{"compound": "cubic Cd6InSb4I3", "space_group": "Fm-3m", "system": "(110) surface plane", "method": "r²SCAN+rVV10", "remark": "perhaps lowered by a distortion", "surface energy [J/m²]": 0.2}
{"compound": "tetragonal Mn2NH", "space_group": "I-42d", "method": "r²SCAN", "largest atomic moment [μB]": 3.17, "magnetisation [T]": 0.00, "size of the spin polarisation at Fermi level [%]": 0.00, "lead of parallel spins over the best other order [meV per magnetic atom]": -343.8}
{"compound": "Cs3NiO3", "space_group": "P-1", "method": "r²SCAN+U", "largest atomic moment [μB]": 1.83, "magnetisation [T]": 0.00, "lead of parallel spins over the best other order [meV per magnetic atom]": -1}
{"compound": "cubic Zn4Se3S", "space_group": "P-43m", "method": "r²SCAN+rVV10", "shear modulus [GPa]": 31, "Young's modulus [GPa]": 81}